surface-hydroxylated anatase TiO2(001) (4.7 OH_t/nm²), Ti atom (in C3H8O2Ti; bonded to 2 O, and to 2 O of the surface) of the adsorbed product of the step (O)2Ti(OiPr)2* + H2O → (O)2Ti(OH)(OiPr)* + iPrOH (earlier: Ti(OiPr)4 binds at O-H and loses OiPr as iPrOH, then the grafted group loses OiPr as iPrOH to another O-H), 0.78 nm⁻² coverage
functional: HSE06 ΔSCF on r²SCAN+rVV10 geometries
remark: its lab check passed, but had no case like this; the real surface's full reconstruction is left out; its calibration, in a metal, may not carry over; the product may have lower forms; less sure for a transition metal in a compound
Ti 2p3/2 core-level binding energy (CLBE, from the surface's pre-adsorption vacuum level, aligned to one measured peak): 462.95 eV